First-principles data

transition-state theory on r2SCAN+rVV10 gives the reaction [C4H9O3P]H* + HfCl4 → [C4H9O3P]HfCl3* + HCl at a full inhibitor layer of butylphosphonic acid (bound by BuPO3H2 → PC4H10O3* + ½ H2; 5.6 per nm²) on clean TiN(100) (cell footprint 1.78 nm², gas pressure set to 10 Pa) (remark: not checked against measurements; from a constrained structure, not a true saddle; with estimated vibrations) a log10 of the reactive sticking probability at 250 °C of -50.3.